DFT results

| formula | space group | case | method | calculated smallest valence-to-conduction band gap at the same k-point [eV] |
|---|---|---|---|---|
| BeSnP2 | I-42d | - | TASK | 1.645 |
| monoclinic K2Cd2OSe2 | C2/m | -1.5% isotropic strain within the (010) plane | GW (G0W0@r2SCAN) | 2.675 |
| hexagonal HfSiC2 | P6_3mc | external pressure of 5 GPa | DD-r2SCANH | 1.797 |
| rhombohedral ordered CaTe0.25Se0.75 | R-3m | - | r2SCAN+D3(BJ)-ATM+SOC | 2.623 |